Computed values

A neutral native sulfur interstitial in Mo₂S₈TaV in P6̄m2 (36-atom cell) was studied in r2SCAN+D3(BJ) (remark: doubtful: the cells may differ in a second way, such as a distortion that only some of them made, so their differences needn't come from the stated change), where its electronic density of states near the Fermi level (within about 0.4 eV) equals 0.276 states/eV per atom, its spin polarisation near the Fermi level equals -21.15 %, its total spin magnetic moment of the cell equals 4.341 μB and its largest on-site spin moment equals 0.995 μB.

Phosphorus at the oxygen position (site 4 of 4) in Dion–Jacobson BiCsNb₂O₇ (1 in 28) was studied in HSE06, where its calculated max. energy gap near EF equals 1.386 eV, its calculated energy separation between the highest filled and lowest empty states equals 1.386 eV, its total spin magnetic moment of the cell equals 1 μB and its largest on-site spin moment equals 0.431 μB.

Hf3Co4Si4 in Immm was studied in MACE-MPA-0 (machine-learned potential), where its bulk modulus B0 equals 199 GPa.

Cr2C in I4/mcm was studied in LDA, where its calculated band-gap energy equals 0.00 eV.

A neutral B interstitial in Sb2Se in P-3m1 (36-atom cell, Sb-rich) was studied in r2SCAN+D3(BJ), where its formation energy equals 2.23 eV.

Chlorine at the selenium position in Ag₂CdSe₄Sn in I4̄2m (1 in 20) was studied in PET-OMat-S+D3(BJ) (machine-learned potential), where its substitution energy E_sub equals -0.52 eV.

Neutral hafnium on the rhodium site in Hf₃In₃Rh₂ in P31m (48-atom cell, from the pure elements) was studied in HSE06 (remark: doubtful: it includes the strain energy of another functional's geometry), where its formation energy equals 4.30 eV.

Within r2SCAN, AgCuMn₂Se₈Sn₂Zn₂ in C2 (remark: doubtful: it includes the strain energy of another functional's geometry) is found to have an E_form of -0.54 eV/atom.

IrLaZn in Imma was studied in PBEsol, where its bulk modulus B0 equals 110 GPa.

Within SevenNet-l3i5 (machine-learned potential), a neutral Ag-on-Cu antisite in AgCu2 in I4/mmm (27-atom cell, Cu-rich) is found to have a formation energy of -0.10 eV.

Within PBEsol, the (100) surface of Cu₅Rh in Cmmm (7.3 Å film) is found to have a WF of 4.88 eV.

Neutral magnesium on the zinc site (site 2 of 5) in CdMg₂O₈Zn₅ in R3m (48-atom cell) was studied in RS-DDH, where its calculated max. energy gap near EF equals 2.388 eV and its calculated energy separation between the highest filled and lowest empty states equals 2.388 eV.

NbTi₅ in Amm2 was studied in r2SCAN+SOC (remark: doubtful: it includes the strain energy of another functional's geometry), where its E_form equals 0.06 eV/atom.

Within LDA, AgGaO₈Se₂ in C2/m is found to have a calculated max. energy gap near EF of 1.158 eV and a calculated energy separation between the highest filled and lowest empty states of 1.158 eV.

A (010) film of Pd6AuZn2 (about 11 Å thick ({001} on the underlying tetragonal axes), with Pt for the outermost Pd) was studied in HISS, where its calculated band-gap energy equals 0.00 eV.

A neutral Co-on-Sc antisite in ScCo2NiC in P4/mmm (30-atom cell, from the pure elements) was studied in PBEsol, where its formation energy equals 3.00 eV.